Simulation summary

Task: estimate the rev-vdW-DF2 result for SiH2I2 adsorbed on Ni/Si-terminated NiSi(111) precovered with 1.3 iPr-amd per nm² (1.54 nm² cell, iPr-amd: N,N'-diisopropylacetamidinate) (remark: an adsorbed state may be short-lived).
Answer: I-Si bond length within the adsorbate 2.47 Å and Si-H bond length within the adsorbate 1.49 Å